Computed values

compound	space group	case	theory	remark	log10 of the vacancies per host atom needed to trap half of the Br (100 °C)	log10 of the vacancies per host atom needed to trap half of the Br (400 °C)	log10 of the vacancies per host atom needed to trap half of the Br (800 °C)
titanium monosilicide	No. 62	V_Si–Br complex	r2SCAN meta-GGA	not checked against measurements; the lowest interstitial has a host atom off its site, which may take a high barrier to reach; in the undisturbed crystal it would dissolve less, bind to vacancies more strongly and perhaps move faster; the small cell strains the interstitial, raising its energy	-87.1	-48.2	-30.2
trimolybdenum silicide	No. 223	V_Mo–Br complex	RPBE on rescaled r2SCAN geometries	not checked against measurements; the small cell strains the interstitial, raising its energy	-93.1	-52.0	-32.9
tantalum nitride	No. 189	V_N–Br complex	PBEsol on rescaled r2SCAN geometries	not checked against measurements; the small cell strains the interstitial, raising its energy	-46.7	-25.9	-16.2
MoN	Pnma	Br trapped at a vacancy of N	r2SCAN+rVV10 on rescaled r2SCAN geometries	not checked against measurements; the small cell strains the interstitial, raising its energy	-56.5	-31.3	-19.6
pentatitanium trisilicide	No. 193	V_Si–Br complex	r2SCAN meta-GGA	not checked against measurements	-28.3	-16.2	-10.6
RuSi	Pm-3m	Br trapped at a vacancy of Ru	RPBE on rescaled r2SCAN geometries	not checked against measurements; the small cell strains the interstitial, raising its energy	-65.6	-36.4	-22.9